Simulation summary

formula  symmetry  method  result
α-quartz SiO2  P3221  at 0 K, r2SCAN  max. clamped EO coefficient rij 0.30 pm/V; maximum ratio of clamped n³r to the dielectric constant in the field direction 0.25 pm/V; maximum clamped electro-optic figure of merit n³r 1.1 pm/V
Sr4SbAsO  I4mm, no. 107  at 0 K, r2SCAN+rVV10  max. clamped EO coefficient rij 1.61 pm/V; largest n³r at constant strain 29.8 pm/V; constant-strain n³r normalised by the permittivity along the field for the most favourable direction 2.07 pm/V
barium titanium tin oxide Ba4Ti3SnO12  Cm, no. 8  at 0 K, r2SCAN+rVV10  max. clamped EO coefficient rij 90.50 pm/V; maximum clamped electro-optic figure of merit n³r 1091.8 pm/V; maximum ratio of clamped n³r to the dielectric constant in the field direction 8.06 pm/V
CdNO3Br  Pc, no. 7  at 0 K, r2SCAN+rVV10  max. clamped EO coefficient rij 17.38 pm/V; largest n³r at constant strain 90.1 pm/V; constant-strain n³r normalised by the permittivity along the field for the most favourable direction 7.69 pm/V
AgSbP2Se6  P21, no. 4  at 0 K, r2SCAN+rVV10  max. clamped EO coefficient rij 19.99 pm/V; maximum clamped electro-optic figure of merit n³r 637.0 pm/V; maximum ratio of clamped n³r to the dielectric constant in the field direction 23.18 pm/V
BaNbO2N  Pmc21  at 0 K, PBEsol  max. clamped EO coefficient rij 29.32 pm/V; largest n³r at constant strain 551.1 pm/V; maximum ratio of clamped n³r to the dielectric constant in the field direction 19.16 pm/V
NaI3Br3  P1, no. 1  at 0 K, r2SCAN+rVV10  max. clamped EO coefficient rij 14.77 pm/V; maximum clamped electro-optic figure of merit n³r 140.5 pm/V; maximum ratio of clamped n³r to the dielectric constant in the field direction 23.75 pm/V
Li2GeI4  P-3m1, no. 164  at 0 K, the Pockels tensor  max. clamped EO coefficient rij 0.00 pm/V; constant-strain n³r normalised by the permittivity along the field for the most favourable direction 0.00 pm/V; largest n³r at constant strain 0.00 pm/V
rubidium calcium rhodium hydride RbCaRhH6  R3m, no. 160  at 0 K, r2SCAN  max. clamped EO coefficient rij 4.16 pm/V; maximum clamped electro-optic figure of merit n³r 25.0 pm/V; maximum ratio of clamped n³r to the dielectric constant in the field direction 3.44 pm/V
lithium calcium zirconium selenide Li2CaZrSe4  C2, no. 5  at 0 K, r2SCAN  max. clamped EO coefficient rij 9.89 pm/V; maximum clamped electro-optic figure of merit n³r 180.5 pm/V; maximum ratio of clamped n³r to the dielectric constant in the field direction 8.53 pm/V
potassium lithium zinc sulfide KLiZnS2  I-4m2, no. 119  at 0 K, r2SCAN  max. clamped EO coefficient rij 1.35 pm/V; maximum ratio of clamped n³r to the dielectric constant in the field direction 1.45 pm/V; maximum clamped electro-optic figure of merit n³r 11.8 pm/V
TiCaGeO5  Cc, no. 9  at 0 K, r2SCAN  max. clamped EO coefficient rij 69.34 pm/V; maximum clamped electro-optic figure of merit n³r 704.4 pm/V; maximum ratio of clamped n³r to the dielectric constant in the field direction 13.13 pm/V
sodium vanadium tungsten oxide NaVWO6  R3, no. 146  at 0 K, r2SCAN  max. clamped EO coefficient rij 35.51 pm/V; maximum clamped electro-optic figure of merit n³r 417.1 pm/V; maximum ratio of clamped n³r to the dielectric constant in the field direction 20.91 pm/V
Ag2GeS3  Cmc21  at 0 K, r2SCAN  max. clamped EO coefficient rij 4.89 pm/V; largest n³r at constant strain 97.6 pm/V; maximum ratio of clamped n³r to the dielectric constant in the field direction 9.82 pm/V
NaLi3MoO5  Cc  at 0 K, r2SCAN+rVV10  max. clamped EO coefficient rij 4.18 pm/V; maximum clamped electro-optic figure of merit n³r 29.2 pm/V; maximum ratio of clamped n³r to the dielectric constant in the field direction 2.16 pm/V
lithium calcium arsenide LiCaAs  P63/mmc, no. 194  at 0 K, the Pockels tensor  max. clamped EO coefficient rij 0.00 pm/V; maximum ratio of clamped n³r to the dielectric constant in the field direction 0.00 pm/V; maximum clamped electro-optic figure of merit n³r 0.0 pm/V